Simulation summary

reaction WOCl$_{4}$(g) + 2 H$_{2}$(g) → W(s) + 1/2 O$_{2}$(g) + 4 HCl(g) by ωB97M-V with measured sublimation enthalpies (remark: this method missed its lab check) => reaction enthalpy at 298 K 2.57 eV
reaction 5 MoOCl4(g) + 26 SiH3Cl(g) → Mo5Si3(s) + 5 SiCl4(g) + 13 SiCl2(g) + 5 SiO(g) + 39 H2(g) by CCSD(T) with measured sublimation enthalpies and rev-vdW-DF2's formation energy of the solid => reaction enthalpy at 298 K 1.34 eV
reaction MoCp(CO)2(NO)(g) + 11/16 CH3CH2OH(g) → Mo(s) + 7/8 CpH(g) + 1/8 CH2CHCCH(g) + 11/16 CH3CHO(g) + 3/2 CO2(g) + 5/8 HCN(g) + 3/16 N2(g) by ωB97M-V with measured sublimation enthalpies (remark: this method missed its lab check) => reaction enthalpy at 298 K -1.63 eV
reaction 4 TiCpCl3(g) + 30 H2(g) → Ti(s) + 3 TiCl4(g) + 20 CH4(g) by CCSD(T) with measured sublimation enthalpies => reaction enthalpy at 298 K -15.60 eV
reaction Cu(P(CH3)3)Cp(g) + 25/4 O2(g) → Cu(s) + P(CH3)3(g) + 5 CO2(g) + 5/2 H2O(g) by CCSD(T) with measured sublimation enthalpies => reaction enthalpy at 298 K -27.66 eV
reaction Co(iPr-amd)2(g) + 12 O2(g) → Co(s) + 12 CO2(g) + 4 HCN(g) + 15 H2(g), iPr-amd: N,N'-diisopropylacetamidinate by ωB97M-V with measured sublimation enthalpies (remark: this method missed its lab check) => reaction enthalpy at 298 K -40.25 eV
reaction Co(CO)3(NO)(g) + 2 SiCl4(g) + 5 H2(g) → CoSi2(s) + 3 CO(g) + 1/2 N2(g) + 8 HCl(g) + H2O(g) by ωB97M-V with measured sublimation enthalpies and rev-vdW-DF2's formation energy of the solid (remark: this method missed its lab check) => reaction enthalpy at 298 K 1.77 eV
deposition of one formula unit of solid MoSi$_{2}$ from one MoOCl$_{4}$(g) and 7 SiHCl$_{3}$(g), releasing 4 SiCl$_{4}$(g), SiCl$_{3}$OH(g) and 6 HCl(g) by CCSD(T) with measured sublimation enthalpies and rev-vdW-DF2's formation energy of the solid => reaction enthalpy at 298 K -2.05 eV
reaction Rh(CH2CHCH2)(CO)2(g) + 7/2 H2(g) → Rh(s) + 2 CO(g) + 3 CH4(g) by ωB97M-V with measured sublimation enthalpies (remark: this method missed its lab check) => reaction enthalpy at 298 K -3.10 eV
reaction 2 Ni(CH2CHCH2)Cp(g) + 31 Al(CH3)2Cl(g) → Ni2Al3(s) + 25/2 AlCp(g) + 31/2 Al(CH3)Cl2(g) + 97/2 H2(g) by ωB97M-V with measured sublimation enthalpies and rev-vdW-DF2's formation energy of the solid (remark: this method missed its lab check) => reaction enthalpy at 298 K 30.42 eV
WBr₅(g) + 13/4 SiH₂Cl₂(g) → WSi₂(s) + 5/4 SiBr₄(g) + 13/2 HCl(g) by CCSD(T) with measured sublimation enthalpies and rev-vdW-DF2's formation energy of the solid => reaction enthalpy at 298 K 0.09 eV
reaction Ru(acac)2(CO)2(g) + 3/2 HCHO(g) → Ru(s) + 3 C2H2(g) + 15/2 CO(g) + 11/2 H2(g), acac: acetylacetonate by ωB97M(2) with measured sublimation enthalpies (remark: the same calculation in ωB97M-V missed its lab check) => reaction enthalpy at 298 K 12.22 eV